Simulation summary

Formula, Theory, Work of separation [J/m²], Shortest distance across [Å], Contact potential [eV]
LaGa₂(101̄1) (P6/mmm)/Th(110) (Fm3̄m), r2SCAN+rVV10, 1.74, 2.98, 0.512